DFT results

We ran r2SCAN+rVV10 on the removal of one surface atom as GaCl3(g) on Cl-adsorbed GaAs(110) (θ = 3.0 Cl/nm², initially adsorbate-free surface) (1.35 nm² supercell) (remark: not checked against measurements; a rebuilt layer, which a real surface needn't reach; an upper bound) and found that its lowest removal energy found among the sites, with any ligands supplied by the surface is 4.24 eV. When a Rh vacancy defect in Rh2Si [#62] (Wyckoff multiplicity 4, site symmetry .m., lowest-energy configuration found) is calculated with RPBE + dilute-defect thermodynamics (remark: the same calculation in r2SCAN missed its lab check on diffusion in compounds), the effective formation energy at 300 °C in the stoichiometric crystal is 1.33 eV, the E_f^eff (300 °C, 0.2 at.% excess Rh) is 1.78 eV and the E_f^eff (300 °C, 0.2 at.% excess Si) is 0.48 eV.